DFT (PBEsol) gives SnO2 (P21/c) (on the lattice of ZrO2) an average nearest-neighbour interatomic distance of 2.061 Å and an avg. NN distance at the Sn site (7 neighbors) of 2.153 Å. DFT (PBEsol) gives Fe3Pd2 (Fmmm) (on the lattice of Fe3Co2) an average nearest-neighbour interatomic distance of 2.339 Å and an avg. NN distance at the Pd site (8 neighbors) of 2.475 Å. DFT (PBE) predicts that Ru7Co (Pmmm) (+2.4% biaxial strain in the (001) plane, other dimensions held) has an average nearest-neighbour interatomic distance of 2.626 Å, a distance from cobalt to the closest atom in its first coordination shell of 2.602 Å and a longest Co–neighbour distance in the first coordination sphere of 2.747 Å. DFT (PBEsol) gives PtH4 (I41md) (+2% biaxial strain in the (001) plane, other dimensions held) an average nearest-neighbour interatomic distance of 1.615 Å, a distance from platinum to the closest atom in its first coordination shell of 1.562 Å and a longest Pt–neighbour distance in the first coordination sphere of 1.845 Å.